Relaxed structures from a DFT study of the reaction H* + H* → H2(g) (recombinative desorption) at two neighbouring top atoms (Ga-H and Ga-H) on H-covered In0.25Ga0.75N(0001)

They can include metastable forms and reference structures, such as a clean host or a free molecule. Learned potentials proposed many of the starting structures, and made any amorphous part.

A slab (B3F9Ga36H18In12N48), relaxed in r2SCAN+rVV10 with the first 45 atoms held:
126
Lattice="11.3176 0 0 -5.6588 9.8013 0 0 0 25" pbc="T T F"
F 3.195 1.156 6
F 8.719 2.189 6
F -0.597 3.19 6
F -2.464 4.423 6
F 3.061 5.456 6
F 5.062 6.457 6
F 3.195 7.69 6
F -2.598 8.723 6
F -0.596 9.724 6
B 3.772 0 6.457
B -1.886 3.267 6.457
B 3.773 6.534 6.457
H 9.431 0 6.987
H 0.943 1.634 6.987
H 6.602 1.634 6.987
H 3.772 3.267 6.987
H 0.943 4.901 6.987
H 6.602 4.901 6.987
H -1.886 6.534 6.987
H -4.716 8.168 6.987
H 0.943 8.168 6.987
N 3.772 0 7.997
N 9.431 0 7.997
N 0.943 1.634 7.997
N 6.602 1.634 7.997
N -1.886 3.267 7.997
N 3.772 3.267 7.997
N 0.943 4.901 7.997
N 6.602 4.901 7.997
N -1.886 6.534 7.997
N 3.773 6.534 7.997
N -4.716 8.168 7.997
N 0.943 8.168 7.997
Ga 1.886 0 8.648
Ga 7.545 0 8.648
Ga -0.943 1.634 8.648
In 4.716 1.634 8.648
Ga 1.886 3.267 8.648
Ga 7.545 3.267 8.648
Ga -0.943 4.901 8.648
In 4.716 4.901 8.648
In -3.772 6.534 8.648
Ga 1.886 6.534 8.648
Ga -0.943 8.168 8.648
Ga 4.716 8.168 8.648
N 4.67 8.033 10.547
N 1.913 0.111 10.593
N -0.872 1.748 10.593
N 1.887 3.305 10.599
N 7.623 3.359 10.585
N -0.909 4.928 10.62
N 1.864 6.505 10.639
N -0.991 8.162 10.622
N 1.793 9.684 10.556
N 4.557 1.647 10.765
N 4.737 4.862 10.837
N -3.677 6.418 10.75
Ga 0.973 1.694 11.268
In 6.579 1.66 11.341
Ga -1.846 3.322 11.262
Ga 3.706 3.267 11.347
Ga 0.937 4.884 11.266
Ga 6.655 4.883 11.349
Ga -1.84 6.513 11.313
Ga 3.748 6.508 11.301
Ga 0.878 8.115 11.255
Ga -1.92 9.798 11.314
In 3.782 9.796 11.323
In -4.695 8.158 11.356
N 0.943 1.61 13.234
N 0.877 4.761 13.223
N 0.797 8.203 13.197
N 3.656 3.176 13.276
N 9.433 3.242 13.264
N 6.778 4.917 13.277
N -1.861 6.528 13.267
N 3.83 6.686 13.252
N -1.925 9.794 13.304
N 9.558 0.017 13.442
N 6.523 1.781 13.437
N -4.677 8.162 13.462
Ga 1.853 0.022 13.934
Ga -0.879 1.657 13.938
Ga 4.656 1.656 13.938
Ga -0.954 4.899 13.877
In 4.763 4.87 13.939
Ga -0.996 8.152 13.905
Ga 1.839 3.209 13.955
Ga 7.567 3.307 13.964
Ga -3.706 6.531 13.983
In 1.821 6.518 14.007
Ga 4.786 8.202 14.039
In 7.52 0.019 14.133
N -1.009 4.953 15.836
N 1.86 0.01 15.893
N 4.701 1.64 15.914
N -0.852 1.754 15.904
N 1.956 3.189 15.869
N 7.548 3.303 15.934
N 7.545 6.515 15.899
N -1.039 8.164 15.876
N 4.801 8.104 15.995
Ga 3.739 0.016 16.143
N 4.763 4.856 16.107
N 7.494 0.127 16.222
Ga -1.889 3.314 16.154
N 1.995 6.554 16.164
Ga 3.865 6.502 16.346
Ga 1.012 1.653 16.622
Ga -1.95 6.534 16.592
Ga -4.631 8.128 16.631
Ga 6.552 1.739 16.721
Ga 3.75 3.22 16.677
Ga 6.673 4.936 16.709
In 0.93 4.796 16.9
In 9.516 0.06 16.956
In 0.85 8.216 17.042
H -1.818 6.513 18.139
H 0.973 1.614 18.173
H 3.654 3.172 18.225
H -4.571 8.19 18.182
H 6.408 1.951 18.253
H 6.769 4.94 18.255
H 0.719 4.711 18.597
H 9.685 0.057 18.664
H 0.638 8.099 18.737

A slab (B3F9Ga36H16In12N48), relaxed in r2SCAN+rVV10 with the first 45 atoms held:
124
Lattice="11.3176 0 0 -5.6588 9.8013 0 0 0 25" pbc="T T F"
F 3.195 1.156 6
F 8.719 2.189 6
F -0.597 3.19 6
F -2.464 4.423 6
F 3.061 5.456 6
F 5.062 6.457 6
F 3.195 7.69 6
F -2.598 8.723 6
F -0.596 9.724 6
B 3.772 0 6.457
B -1.886 3.267 6.457
B 3.773 6.534 6.457
H 9.431 0 6.987
H 0.943 1.634 6.987
H 6.602 1.634 6.987
H 3.772 3.267 6.987
H 0.943 4.901 6.987
H 6.602 4.901 6.987
H -1.886 6.534 6.987
H -4.716 8.168 6.987
H 0.943 8.168 6.987
N 3.772 0 7.997
N 9.431 0 7.997
N 0.943 1.634 7.997
N 6.602 1.634 7.997
N -1.886 3.267 7.997
N 3.772 3.267 7.997
N 0.943 4.901 7.997
N 6.602 4.901 7.997
N -1.886 6.534 7.997
N 3.773 6.534 7.997
N -4.716 8.168 7.997
N 0.943 8.168 7.997
Ga 1.886 0 8.648
Ga 7.545 0 8.648
Ga -0.943 1.634 8.648
In 4.716 1.634 8.648
Ga 1.886 3.267 8.648
Ga 7.545 3.267 8.648
Ga -0.943 4.901 8.648
In 4.716 4.901 8.648
In -3.772 6.534 8.648
Ga 1.886 6.534 8.648
Ga -0.943 8.168 8.648
Ga 4.716 8.168 8.648
N 4.669 8.033 10.548
N 1.912 0.11 10.593
N -0.873 1.747 10.594
N 1.888 3.305 10.599
N 7.622 3.36 10.587
N -0.912 4.929 10.618
N 1.866 6.507 10.638
N -0.99 8.161 10.623
N 1.794 9.683 10.556
N 4.559 1.647 10.766
N 4.738 4.864 10.836
N -3.678 6.418 10.751
Ga 0.972 1.692 11.264
In 6.581 1.659 11.342
Ga -1.846 3.322 11.263
Ga 3.709 3.268 11.345
Ga 0.935 4.889 11.258
Ga -1.841 6.513 11.313
Ga 3.748 6.507 11.304
Ga 0.879 8.117 11.258
Ga -1.92 9.796 11.312
In 3.782 9.796 11.328
Ga 6.654 4.882 11.353
In -4.696 8.157 11.358
N 0.943 1.607 13.233
N 0.871 4.772 13.211
N 0.799 8.205 13.202
N 3.66 3.175 13.276
N 9.435 3.243 13.268
N 6.776 4.916 13.283
N -1.863 6.53 13.27
N 3.829 6.683 13.258
N -1.925 9.791 13.303
N 9.56 0.017 13.45
N 6.526 1.779 13.439
N -4.678 8.161 13.466
Ga 1.855 0.019 13.93
Ga 4.658 1.649 13.931
Ga -0.876 1.657 13.942
Ga 1.834 3.22 13.925
Ga -0.955 4.902 13.877
Ga -0.994 8.152 13.908
Ga 7.569 3.306 13.968
In 4.763 4.869 13.954
Ga -3.707 6.531 13.986
In 1.82 6.518 14.012
Ga 4.786 8.198 14.046
In 7.523 0.019 14.143
N 1.942 3.22 15.845
N -1.008 4.956 15.837
N 4.711 1.626 15.914
N -0.847 1.755 15.923
N 7.552 3.303 15.939
N 7.546 6.512 15.903
N -1.033 8.16 15.881
N -3.793 9.797 15.9
N 4.8 8.097 16.003
N 4.765 4.848 16.143
Ga 3.743 0.009 16.155
N 7.504 0.13 16.235
Ga -1.885 3.318 16.157
N 1.992 6.558 16.171
Ga 3.859 6.498 16.36
Ga 1.041 1.661 16.62
Ga -1.948 6.534 16.595
Ga -4.635 8.117 16.638
Ga 6.561 1.743 16.729
Ga 3.731 3.196 16.664
Ga 6.684 4.933 16.722
In 0.923 4.804 16.911
In 9.529 0.058 16.969
In 0.853 8.219 17.05
H -1.819 6.513 18.143
H -4.575 8.174 18.19
H 6.407 1.96 18.26
H 6.8 4.941 18.267
H 0.684 4.747 18.608
H 9.701 0.056 18.679
H 0.639 8.107 18.746
